Calculated properties

- clean (110) facet of Mo, reaction Mo(CO)6 → Mo(CO)5* + CO* at a full inhibitor layer of butanethiol (bound by BuSH → C4H9S* + ½ H2; 5.9 per nm²), less one molecule per cell,, A = 1.54 nm² per cell: optB88-vdW//r2SCAN+rVV10 (remark: not checked against measurements; the inhibitors move aside, over an unknown barrier) reaction energy (from the separated reactants to the adsorbed products) -1.23 eV
- reaction CH3C(CH2)C(CH3)CH2O* → dmbd* + O* on Ru(10-15), dmbd: 2,3-dimethylbutadiene: rev-vdW-DF2 (remark: not checked against measurements) reaction energy (each species adsorbed separately) -1.27 eV